First-principles data

CdSe in P63mc, F on Se's site at the I2 stacking fault on (0001), charge +1
functional: PBEsol on r2SCAN geometries
remark: not checked against measurements
segregation energy (on the site nearest the fault plane, negative if bound, from the side of the polar fault on which the guest's energy is lower): 0.048 eV
segregation energy (on the lowest site near the fault, negative if bound, from the side of the polar fault on which the guest's energy is lower): 0.000 eV

Ti5Si3(0001) slab with one Ru atom substituted at the Si site 2.6 Å below its Si/Ti-terminated surface
functional: BEEF-vdW on rescaled rev-vdW-DF2 geometries
remark: the same calculation in rev-vdW-DF2 missed its lab check on pure metals; run without spin, though it may be magnetic; reference state: run without spin, though it may be magnetic
segregation energy (from the like site 5.1 Å deep, negative if this site is favored): -0.36 eV

ZnS in F-43m, As_S at the ISF on the (111) plane, charge state -1
functional: PBEsol on r2SCAN geometries
remark: not checked against measurements
segregation energy (on the site nearest the fault plane, negative if bound, from the side of the polar fault on which the guest's energy is lower): 0.022 eV
segregation energy (on the lowest site near the fault, negative if bound, from the side of the polar fault on which the guest's energy is lower): 0.004 eV

substitutional Mo at the Ni site 1.4 Å below the Al-terminated NiAl(100) surface
functional: BEEF-vdW on rescaled rev-vdW-DF2 geometries
remark: the same calculation in rev-vdW-DF2 missed its lab check on pure metals
segregation energy (from the like site 4.3 Å deep, negative if this site is favored): -0.74 eV

Pt in Fm-3m, F interstitial at the (111) coherent twin boundary
functional: r2SCAN meta-GGA
remark: not checked against measurements
segregation energy (on the lowest site in the fault, negative if bound): -0.700 eV

Mg in place of one Sc atom in the top plane of the Sc-terminated ScSi(010) surface, axes c < a < b
functional: r2SCAN+rVV10 on rescaled rev-vdW-DF2 geometries
remark: the same calculation in rev-vdW-DF2 missed its lab check on pure metals; reference state: run without spin, though it may be magnetic
segregation energy (from the like site 4.8 Å deep, negative if this site is favored): -0.58 eV

Nb in Im-3m, N interstitial at the (112) coherent twin boundary, after a lateral shift from the ideal structure
functional: r2SCAN meta-GGA
remark: not checked against measurements; may be too low, as whole planes slid; may not be converged with the cell's size
segregation energy (on the lowest site in the fault, negative if bound): 0.098 eV

Sc in place of one Co atom 0.1 Å below the Co/Si-terminated CoSi(100) surface, Sc relaxes off the site
functional: r2SCAN+rVV10 on rescaled rev-vdW-DF2 geometries
remark: the same calculation in rev-vdW-DF2 missed its lab check on pure metals; the slab may have a lower magnetic state
segregation energy (from the like site 4.3 Å deep, negative if this site is favored): -2.93 eV